Relaxed structures from a DFT study of these cases:
- bulk wurtzite Al0.67Sc0.33N; ordered alloy with zigzag chains of the rarer cation, stress-free
- bulk hcp Co; stress-free
- a shorted capacitor of wurtzite Al0.67Sc0.33N (0001) between Co(0001) electrodes; 8 cation planes thick, ordered alloy with zigzag chains of the rarer cation, hcp Co strained to fit the film, abrupt single-domain model

They can include metastable forms, forms that only their symmetry keeps from distorting, and reference structures, such as a clean host or a free molecule. Many lattices were held, and may come from another functional. Learned potentials proposed many of the starting structures, and made any amorphous part.

A periodic stack of film and electrode (48 Al, 96 Co, 72 N and 24 Sc atoms, net moment 170.6 μB), relaxed in r2SCAN+rVV10 with its third lattice vector free:
240
Lattice="0 9.8101 0 -8.4546 4.9051 0 1.3015 -3.1205 32.3569" pbc="T T T"
Al -0.028 3.167 0.076
Sc -2.931 4.89 0.098
Al -0.092 6.549 0.147
Al -5.631 6.554 0.064
Al -2.859 8.144 0.11
Sc -0.042 9.712 0.088
Sc -5.772 9.807 0.052
Al -2.808 1.629 0.188
Al -5.651 12.985 0.185
N -5.517 6.734 1.942
N 0.04 6.649 2.001
N -8.354 7.974 1.955
N -2.714 7.978 1.974
N -2.708 1.749 2.068
N -5.576 12.861 2.064
N -5.842 9.79 2.229
N -0.136 -0.055 2.255
N -2.978 4.88 2.271
Sc -6.478 4.895 2.465
Sc -3.724 9.779 2.464
Al -0.938 1.636 2.629
Al -3.784 3.175 2.629
Sc -0.884 4.842 2.552
Al -3.773 6.58 2.629
Al -6.598 8.102 2.62
Al -0.972 8.089 2.649
Al -6.637 11.456 2.649
N -1.021 1.75 4.505
N -3.86 3.084 4.51
N -3.869 6.676 4.497
N -6.683 7.986 4.492
N -1.052 7.981 4.513
N -6.701 11.559 4.519
N -6.422 4.879 4.661
N -0.804 4.861 4.69
N -3.626 9.777 4.663
Sc -0.055 -0.041 4.98
Sc -2.908 4.876 4.989
Sc -5.711 9.777 4.993
Al -2.812 1.64 5.088
Al -5.641 3.193 5.093
Al 0.006 3.186 5.122
Al -0.014 6.544 5.126
Al -5.639 6.554 5.107
Al -2.828 8.11 5.109
N -2.742 1.745 6.975
N -5.57 3.089 6.979
N 0.075 3.09 6.994
N 0.061 6.644 6.999
N -5.565 6.655 6.985
N -2.751 8.001 6.987
N -0.153 -0.038 7.157
N -2.983 4.873 7.155
N -5.798 9.775 7.16
Sc -6.526 4.87 7.5
Sc -0.903 4.865 7.506
Sc -3.714 9.782 7.498
Al -0.965 1.639 7.579
Al -3.786 3.192 7.571
Al -3.785 6.55 7.583
Al -6.601 8.099 7.589
Al -0.969 8.1 7.585
Al -6.606 11.452 7.58
N -1.043 1.744 9.461
N -3.86 3.093 9.455
N -3.86 6.647 9.464
N -6.679 8 9.468
N -1.044 7.998 9.466
N -6.681 11.554 9.462
N -6.45 4.871 9.664
N -0.822 4.87 9.672
N -3.635 9.777 9.663
Sc -0.086 -0.034 9.991
Sc -2.908 4.869 10.007
Sc -5.722 9.778 9.998
Al -2.822 1.65 10.064
Al -5.639 3.186 10.062
Al -0.005 3.187 10.069
Al -5.639 6.556 10.066
Al -0.005 6.554 10.068
Al -2.824 8.093 10.066
N -2.745 1.754 11.94
N -5.56 3.083 11.937
N 0.075 3.087 11.949
N -5.56 6.658 11.941
N 0.075 6.655 11.949
N -2.747 7.99 11.943
N -0.167 -0.034 12.158
N -2.978 4.871 12.19
N -5.799 9.776 12.169
Sc -6.515 4.87 12.448
Sc -0.872 4.871 12.472
Sc -3.696 9.777 12.462
Al -0.976 1.655 12.557
Al -3.796 3.174 12.566
Al -3.795 6.567 12.567
Al -6.605 8.084 12.563
Al -0.977 8.086 12.557
Al -6.605 11.468 12.563
N -1.06 1.765 14.434
N -3.881 3.066 14.445
N -3.88 6.676 14.446
N -6.686 7.975 14.442
N -1.061 7.977 14.435
N -6.686 11.578 14.442
N -6.43 4.871 14.589
N -3.612 9.776 14.616
N -0.793 4.871 14.651
Sc -0.077 -0.034 14.884
Sc -2.911 4.871 14.868
Sc -5.713 9.776 14.902
Al 0 3.18 15.047
Al 0 6.562 15.047
Al -2.828 1.641 15.061
Al -5.65 3.206 15.066
Al -5.651 6.537 15.064
Al -2.828 8.102 15.061
N 0.067 3.075 16.942
N 0.067 6.668 16.942
N -0.2 -0.034 16.978
N -2.766 1.754 16.96
N -5.585 3.111 16.968
N -2.99 4.872 16.983
N -5.586 6.634 16.966
N -2.767 7.992 16.962
N -5.821 9.778 17.016
Sc -0.928 4.871 17.365
Al -0.97 1.612 17.534
Al -3.78 3.243 17.53
Al -3.781 6.502 17.523
Al -0.969 8.131 17.532
Sc -3.757 9.779 17.531
Sc -6.62 4.873 17.555
Al -6.598 8.128 17.554
Al -6.598 11.428 17.553
Co -2.652 4.891 19.821
Co -2.622 2.405 19.9
Co -0.493 3.637 19.93
Co -0.494 6.151 19.919
Co -2.623 7.384 19.885
Co -6.838 9.798 19.929
Co -0.492 1.189 20.025
Co -4.766 3.658 19.975
Co -4.767 6.131 19.967
Co -6.854 7.33 20.018
Co -4.756 8.557 20.024
Co -0.491 8.603 20.018
Co -4.749 11.037 20.024
Co -6.853 12.27 20.015
Co -6.849 4.896 20.149
Co -2.609 9.8 20.06
Co -1.222 2.443 21.941
Co -3.311 3.666 21.887
Co -1.229 4.888 21.868
Co -3.311 6.105 21.875
Co -1.223 7.33 21.929
Co -7.564 8.577 21.948
Co -7.567 11.005 21.938
Co -1.217 -0.021 22.019
Co -3.327 1.221 21.975
Co -5.444 2.439 21.979
Co -7.566 3.647 22.045
Co -5.411 4.887 22.007
Co -5.443 7.33 21.984
Co -3.327 8.544 21.967
Co -5.447 9.788 21.966
Co -7.566 6.122 22.051
Co 0.188 -0.025 24.04
Co -1.915 1.204 24.026
Co -4.025 2.426 23.999
Co 0.192 2.439 24.025
Co -6.143 3.647 24.018
Co -1.912 3.653 23.991
Co -4.014 4.876 23.992
Co 0.187 4.872 24.002
Co -6.144 6.111 24.029
Co -1.915 6.094 23.981
Co -4.026 7.325 24.005
Co 0.186 7.312 24.018
Co -6.148 8.559 24.023
Co -1.92 8.55 24.019
Co -4.031 9.779 24.018
Co -6.151 11 24.009
Co 0.885 -1.256 25.98
Co -1.235 -0.038 26.023
Co -3.326 1.193 26.012
Co 0.887 1.205 26.01
Co -5.441 2.413 25.969
Co -1.216 2.425 26.019
Co -3.325 3.64 25.976
Co 0.904 3.658 26.019
Co -5.44 4.886 25.965
Co -1.217 4.886 26.004
Co -3.327 6.113 25.98
Co 0.9 6.099 26.006
Co -5.43 7.345 26
Co -1.239 7.334 26.006
Co -3.337 8.573 26.039
Co -5.435 9.782 26.032
Co -6.151 3.639 27.931
Co 0.168 -0.047 28.011
Co -4.04 2.385 28.011
Co -1.906 3.639 28.045
Co -4.007 4.863 27.966
Co -6.16 6.132 28.002
Co -4.006 7.335 28.049
Co 0.153 7.306 28.005
Co -1.9 1.181 28.081
Co 0.211 2.43 28.127
Co 0.201 4.848 28.101
Co -1.923 6.099 28.096
Co -6.123 8.549 28.102
Co -1.952 8.546 28.142
Co -6.144 10.973 28.076
Co -4.023 9.807 28.155
Co -6.907 2.473 29.876
Co -4.796 3.668 29.864
Co -6.79 4.862 29.868
Co -4.745 6.014 29.904
Co -0.462 -1.264 30.038
Co -0.41 1.189 30.04
Co -2.663 2.443 29.983
Co -2.667 4.807 29.992
Co -0.481 6.06 30.022
Co -0.524 3.631 30.129
Co -6.797 7.268 30.142
Co -4.691 8.521 30.052
Co -6.824 9.774 30.125
Co -2.598 -0.005 30.172
Co -4.823 1.31 30.166
Co -2.601 7.214 30.172
N -5.407 4.851 31.625
N -2.543 3.579 31.737
N 0.197 4.865 31.737
N 0.28 -1.46 31.902
N -5.488 8.485 31.864
N -2.55 -0.028 32.108
N 0.464 1.736 32.055
N -5.105 1.738 32.292
N -2.397 6.693 32.298
